transition-state theory on r2SCAN+rVV10 predicts that the reaction Si-C + H2O → Si-OH + H-C of one molecule with one Si-C bond in amorphous Si36N22C28H54 (SiCN:H, [H] = 39 at.%) (attack at Si bearing 1 N and 3 C, at one 1.91 Å bond selected for a low-energy TS, leaving C attached to 4 Si with its other bonds at 99°, 102° and 108° to this one) (remark: not checked against measurements; the glass is a bond-switching model; other bonds change too; the highest of 3 saddles; rough, as the saddle's unstable mode wasn't resolved; no tunnelling or back reaction) has a log10 of the frequency factor in s⁻¹ at 25 °C, zero-point term included of 11.6, a log₁₀ of the elementary-step rate constant in s⁻¹ once the molecule has reached the bond, at 400 °C of 3.4, a log10 of the reaction rate per bond in s⁻¹ at 400 °C, in equilibrium with the gas at 1 bar of -2.3, a log10 of the frequency factor in s⁻¹ at 400 °C, zero-point term included of 11.4, a log₁₀ of the elementary-step rate constant in s⁻¹ once the molecule has reached the bond, at 900 °C of 6.7 and a log10 of the reaction rate per bond in s⁻¹ at 900 °C, in equilibrium with the gas at 1 bar of 0.7.